W3S2Te2Se2 (Imm2) by rev-vdW-DF2 -> energy of mixing from W3S2Se4 and W3S2Te4 in the P-6m2 structure -1.148 meV/atom